{"compound": "Ge₅SiTa₃", "space_group": "#5", "method": "GGA-PBEsol", "N(E) within ~0.4 eV of EF [states/eV per atom]": 0.317, "alloy formation enthalpy from the P6222 parent compounds TaSi₂ and TaGe₂ [meV atom⁻¹]": 10.54}
{"compound": "PtNiGeSi", "space_group": "Pmn21", "method": "SevenNet-l3i5 (machine-learned potential)", "G_Hill [GPa]": 38.84, "VRH Young's modulus [GPa]": 107.2}